With r2SCAN+U+rVV10, we obtain for trigonal Cu3Zn(OH)6Cl2 (space group P-3m1) an energy separation between the spin-up and spin-down valence band maxima of 0.32 eV and a conduction band edge splitting ΔE_c between spin channels of 1.70 eV.